Simulation summary

* Na₈GaNbO₈ (space group C2/m): PBE density of states N(E) averaged over approximately EF ± 0.4 eV 0.257 states/eV per atom
* In3Ag5O4 (space group C2/m), at 4 GPa: PBE density of states N(E) averaged over approximately EF ± 0.4 eV 0.226 states/eV per atom
* Zr₆CN₅ (space group C2/m), +1.5% biaxial strain in the (010) plane: LDA density of states N(E) averaged over approximately EF ± 0.4 eV 0.304 states/eV per atom
* ordered PdNi₃Ge₃.₅Si₀.₅ (space group Pm), -1% biaxial strain in the (001) plane: PBEsol density of states N(E) averaged over approximately EF ± 0.4 eV 0.308 states/eV per atom, ΔE vs. the undeformed cell 2.286 meV atom⁻¹, avg. in-plane stress (+ = tension) -2.419 GPa
* In5Bi3 (space group I4/mcm), -1% uniaxial strain along [110]: LDA density of states N(E) averaged over approximately EF ± 0.4 eV 0.483 states/eV per atom, ΔE vs. the undeformed cell 0.477 meV atom⁻¹, uniaxial stress (+ tensile, − compressive) -0.502 GPa
* Ga₅BN₄P₂ (space group P3m1), on the lattice of Ga5BN4As2: r2SCAN+rVV10 density of states N(E) averaged over approximately EF ± 0.4 eV 0.042 states/eV per atom
* In2Ga (space group Cmcm): PBEsol density of states N(E) averaged over approximately EF ± 0.4 eV 0.426 states/eV per atom, configurational energy (Fmmm ordering taken as zero) 10.19 meV atom⁻¹
* ZrSnSe₄ (space group Imma): PBEsol density of states N(E) averaged over approximately EF ± 0.4 eV 0.294 states/eV per atom
* ordered Zr₀.₅Ti₀.₅CrFe (space group Amm2), -1% biaxial strain in the (010) plane: PBE density of states N(E) averaged over approximately EF ± 0.4 eV 1.089 states/eV per atom, DOS spin polarization near EF -0.95 %, largest single-site spin moment (m_max) 1.224 μ_B, ΔE vs. the undeformed cell 2.336 meV atom⁻¹, avg. in-plane stress (+ = tension) -2.686 GPa
* TiNi₁₅Al₄ (space group P4/mmm), +1.5% biaxial strain in the (110) plane, other dimensions held: PBEsol (remark: doubtful) density of states N(E) averaged over approximately EF ± 0.4 eV 0.816 states/eV per atom
* C₅Si₇ (space group P3m1), at 3 GPa: PBE+D3(BJ) density of states N(E) averaged over approximately EF ± 0.4 eV 0.181 states/eV per atom
* WMoN2 (space group P3m1), +2% biaxial strain in the (0001) plane: rVV10 density of states N(E) averaged over approximately EF ± 0.4 eV 0.391 states/eV per atom
* Mn₂PtPd (space group Pmmm), +1.2% uniaxial strain along [100]: PBEsol (remark: doubtful: the run may have ended in a false, metastable or unconverged electronic or spin state) density of states N(E) averaged over approximately EF ± 0.4 eV 0.551 states/eV per atom
* NbSi₂C₃ (space group P3m1), on the lattice of TiSi2C3: SCAN (remark: doubtful: the average over energy may be far from the value at the Fermi level itself, and can even change the other way) density of states N(E) averaged over approximately EF ± 0.4 eV 0.246 states/eV per atom
* filled skutterudite NaCo₄Sb₁₂: PBEsol density of states N(E) averaged over approximately EF ± 0.4 eV 0.365 states/eV per atom
* NbMo3Se8 (space group Pmm2), -0.75% biaxial strain in the (001) plane: GFN1-xTB (tight binding) (remark: doubtful: it relaxed to a cell whose proportions differ from the given one's by over 8%) density of states N(E) averaged over approximately EF ± 0.4 eV 0.318 states/eV per atom, ΔE vs. the undeformed cell 0.740 meV atom⁻¹, avg. in-plane stress (+ = tension) -0.883 GPa